First-principles data

OH⁻-mediated Si–N bond breaking in the Si(OH)₃-NHSi(NH₂)₃ cluster model of silicon nitride in water, 3 further explicit waters, etchant at 1 mol/L, associative path / PBE0-D3(BJ)/SMD//B3LYP-D4 (remark: this method missed its lab check; ωB97M-V's Si-N barriers are far below those from measured etch rates) / Gibbs energy barrier at 25 °C (largest rise from the reactants or any minimum reached first): 53.6 kJ/mol / log10 of the Eyring rate per bond in s⁻¹ (25 °C, 1 mol/L of etchant): 3.4
the aqueous oxidation of the Ge-Ge bond of Ge(GeH3)2(OH)-GeH3 (a cluster model of germanium) by H2O2, 3 further explicit waters, etchant at 1 mol/L, one-step oxidation / r2SCAN-D4/SMD//B3LYP-D4 (remark: this method missed its lab check; another saddle is lower in this method; ωB97M-V's barriers for Ge and SiGe are far above those from measured etch rates) / Gibbs energy barrier at 25 °C (largest rise from the reactants or any minimum reached first): 110.8 kJ/mol / log10 of the Eyring rate per bond in s⁻¹ (25 °C, 1 mol/L of etchant): -6.6
Si-H bond cleavage in SiH(SiH₃)₂-H (Si cluster model) by aqueous F⁻, no further explicit waters, etchant at 1 mol/L, associative path / ωB97M-V/SMD//B3LYP-D4 (remark: this method missed its lab check; rough, as its top isn't a saddle; with so few waters the barrier may be far off) / Gibbs energy barrier at 25 °C (largest rise from the reactants or any minimum reached first): 88.9 kJ/mol / log10 of the Eyring rate per bond in s⁻¹ (25 °C, 1 mol/L of etchant): -2.8 / log10 of the second-order Eyring rate constant per bond in L mol⁻¹ s⁻¹ (25 °C, dilute limit): 1.9
HF/HCl attack on the Si–O bond of Si(NH₂)(OH)₂–OSiH₃ (SiON cluster model) in water, 3 further explicit waters, etchant at 1 mol/L, its parts already together, an alternative to the lowest path found, associative path / PBE0-D3(BJ)/SMD//B3LYP-D4 (remark: this method missed its lab check; rough, as a constrained structure stands in for a saddle) / Gibbs energy barrier at 25 °C (largest rise from the reactants or any minimum reached first): 41.6 kJ/mol